transition-state theory with Eckart tunneling on PBE0-D3(BJ)//ωB97X-D3(BJ) gives the gas-phase oxidative addition IrH(CO)3 + CH4 → IrH2(CH3)(CO)3 (remark: the same calculation in ωB97M-V missed its lab check on rates; may be far slower at low pressure) a log₁₀ of the rate coefficient in cm³ molecule⁻¹ s⁻¹ at 100 °C in the high-pressure limit of -25.6, a log₁₀ of the rate coefficient in cm³ molecule⁻¹ s⁻¹ at 200 °C in the high-pressure limit of -22.9, a log₁₀ of the rate coefficient in cm³ molecule⁻¹ s⁻¹ at 300 °C in the high-pressure limit of -21.1 and a log₁₀ of the rate coefficient in cm³ molecule⁻¹ s⁻¹ at 400 °C in the high-pressure limit of -19.9.
one-shot HSE06 on r²SCAN+rVV10 orbitals and geometries gives a freestanding (100)-oriented Hf0.5Zr0.5O2 thin film 6 cation layers thick, cut from the ferroelectric orthorhombic Pca2_1 phase (polar axis c, Hf and Zr in alternate planes, 1×2 cell, bare, doped with 2 Sc for Hf and 1 O vacancy per 51 Å² cell, dopants in the middle layers) (remark: not checked against measurements; the doped film is only metastable; includes a rearrangement of a face) an E_sol(Sc), bixbyite Sc2O3 consumed, monoclinic HfO2 released of 0.574 eV per Sc.
HSE06 on r²SCAN+rVV10 geometries predicts that Mg/W co-substituted AlN in the layered hexagonal phase, kept flat, with cation-site fractions of 25% and 8.33%, respectively (stress-free, one quasi-random Al32Mg12W4N48 cell) (remark: not checked against measurements; a structure has almost no gap, so the k-mesh may be too coarse) has an energy above the wurtzite phase of 106.0 meV per formula unit.
r²SCAN on HSE06 geometries gives Tc on Ti's site in tetragonal SrTiO3 (I4/mcm) (charge -1, spin 1, about C2h symmetry, nucleus: O with 1 Ti at 1.87 Å, 1 Tc at 2.01 Å and 2 Sr at 2.70 to 2.71 Å, 2.01 Å from the atom with the most spin, mean of 2 alike) (remark: some of the distortion may be the host's own; in a test radical the isotropic part was over 25% off the all-electron value) a ¹⁷O isotropic hyperfine coupling constant of -2.91 MHz and a ¹⁷O dipolar hyperfine coupling T (A∥ = a_iso + 2T) of 2.27 MHz.